Calculated properties

| Crystal | Space group | Case | Functional | Remark | Result |
|---|---|---|---|---|---|
| clean Ru(0001) single-crystal surface | - | ordered monolayer of the sulfonic acid C10H5F17O3S (R-SO3H → RSO3* + ½ H2, R = 1H,1H,2H,2H-perfluorodecyl) | optB88-vdW on rev-vdW-DF2 geometries | not checked against measurements; a small difference, which magnifies errors | reaction energy per additional molecule as coverage goes from 2.27 to 2.65 nm⁻² (negative if favourable) -4.4 eV; reaction energy per additional molecule as coverage goes from 2.65 to 3.17 nm⁻² (negative if favourable) -3.5 eV |
| a single Sn adatom on bare InAs(110) | - | - | r²SCAN+rVV10 | this method missed its lab check on barriers; the adatom is metastable, as it's lower once it enters or rearranges the surface | adatom migration barrier for hopping in the most favourable direction 0.430 eV; E_d (hopping, second easiest direction) 0.885 eV |
| Ga1 N1 | - | N–Fe defect pair (N(i)–Fe(Ga)), charge 0, Cs symmetry, local vibrational mode: the highest of 4, mainly a stretch of N-N | HSE06 at r²SCAN's lattice | - | harmonic wavenumber ν̃ 1351 1/cm |
| amorphous InGaZnO4 quenched at 270 K/ps | - | mean spectrum of 8 random O atoms, undefected host, quenched structure no. 6, broadening width 1 eV, energies corrected to reproduce the experimental peak in ZnO | r²SCAN with half a core hole | such values missed their lab check; a learned potential made the glass | O K-edge absorption onset at a cross section of 0.25 Mb 532.03 eV; center of mass of the O K-edge XAS spectrum between 528 and 548 eV 538.84 eV; O K-edge NEXAFS peak position (1st of 2) 534.6 eV; absorption peak position E_peak at the O K edge (peak 2 of 2) 538.2 eV |
| HfZrO4 | Cmmm | interstitial Pd | r2SCAN meta-GGA | - | r_min(Pd–O), charge state q = +2 1.98 Å; r_min(Pd–O), charge state q = 0 2.20 Å; r_min(Pd–O), charge state q = -2 2.23 Å |
| zinc blende ZnO with La on 8.33% of the cation sites and compensating vacancies on 4.17% of the cation sites | - | stress-free, one quasi-random Zn42La4O48 cell | GGA-PBEsol | not checked against measurements | cell length a 4.595 Å |
| zinc-blende CdTe | F-43m | vacancy of Te next to interstitial H, charge -1 | r2SCAN meta-GGA | the vacancy's electrons may be shared out unevenly | Cd Bader charge (mean of 2 atoms, 2.2 Å from defect centre) 0.65 e; Cd Bader charge (mean of 2 atoms, 2.8 Å from defect centre) 0.37 e; Te Bader charge (mean of 4 atoms, 4.2 Å from defect centre) -0.60 e; Te Bader charge (mean of 3 atoms, 4.3 Å from defect centre) -0.60 e; QTAIM charge of a single Te atom 4.4 Å away from the defect centre -0.61 e; Cd Bader charge (mean of 2 atoms, 4.9 Å from defect centre) 0.59 e |
| C1 W2 | P-31m | solute Mn atoms, chemical potentials bounded by the elemental phases or spontaneous vacancy formation, competing compounds not considered | optB86b-vdW on r²SCAN geometries | not checked against measurements; this route is in doubt | equilibrium activation energy for diffusion by the interstitial mechanism, relative to its most stable site (W-rich limit) 4.55 eV; equilibrium activation energy for diffusion by the interstitial mechanism, relative to its most stable site (C-rich limit) 4.63 eV |